First-principles data

r²SCAN gives PbBiFeTiO6 (space group Imm2, no. 44) (biaxial ε_∥ = +3%, (001) plane) an electron effective mass m* of 1.43 m_0.